cleavage of adsorbed N₂H₄ into 2 surface-bound NH₂ fragments on the (0001) surface of ruthenium already carrying 2.5 acetylacetonate groups per square nanometer, 1.59 nm² cell, acac: acetylacetonate by optB88-vdW//rev-vdW-DF2 (remark: the same calculation in rev-vdW-DF2 missed its lab check on clean surfaces' barriers; the clean surface's cell may differ in width) -> ΔE_a,app (covered − clean), with gas-phase reference states -0.28 eV
elementary step CH₃CH₂OH* + F* ⟶ CH₃CH₂O* + HF* on F-precovered Mo(110) at 10.7 F per nm², periodic surface cell of 1.12 square nanometres by rev-vdW-DF2 (remark: this method missed its lab check on clean surfaces' barriers; the layer has a lower arrangement that the search missed) -> ΔE_a,app (covered − clean), with gas-phase reference states 0.33 eV
the reaction HCl* → Cl* + H* on Rh(111) precovered with 6.0 N per nm², 1.01 nm² cell by r2SCAN+rVV10//rev-vdW-DF2 (remark: the same calculation in rev-vdW-DF2 missed its lab check on clean surfaces' barriers; the layer has a lower arrangement that the search missed; the layer rearranges into a lower form than its reference; the slab's lower magnetic state isn't used; the clean surface's value is doubtful) -> ΔE_a,app (covered − clean), with gas-phase reference states -0.15 eV